Simulation summary

formula & space group & case & theory & result \\
\hline
La$_3$Th & P4/mmm, #123 & - & anisotropic Eliashberg theory in PBEsol & anisotropic Eliashberg T$_c$ 11.0 K \\
Li$_2$Ca$_3$AgPb$_3$ & P$\bar{6}$m2, #187 & - & r2SCAN & calculated density 6.15 g/cm³; signed distance to the hull of all other phases (positive above) 10 meV per atom; cohesive energy 2.85 eV atom⁻¹; DOS at E$_F$ 0.18 per eV per atom \\
Bi$_2$Po$_2$S & R$\bar{3}$m, #166 & - & r2SCAN with spin-orbit coupling & signed inversion gap at the r2SCAN level (positive if normal, negative if inverted) -1.21 eV \\
Nb$_4$FeSi & P4/mcc, #124 & - & r2SCAN & atomic volume 16.2 Å³ per atom \\
ScAlB$_4$ & P6/mmm, #191 & - & r2SCAN & magnetic moment 0.00 Bohr magnetons per atom \\
ordered Mg$_{2.5}$Zn$_{1.5}$Ta$_2$O$_9$ & P3, #143 & gap: G0W0 & the Bethe-Salpeter equation (on r2SCAN's bands) & E$_b$^BSE (lowest singlet exciton) 0.779 eV; singlet–triplet exchange splitting of the lowest exciton 278.6 meV \\
CaMgGe & P4/nmm, #129 & - & DD-RSH-CAM with spin-orbit coupling & calculated band-gap energy 0.32 eV \\
NaCl-type HgTe & - & - & r2SCAN+rVV10 & photon-energy span of the optically clear window above the lowest-lying plasmon mode 0.00 eV; spectral width of the hyperbolic region 0.00 eV; metric chroma (C*) 8; L* 82; CIELAB a* -1; CIELAB b* -8 \\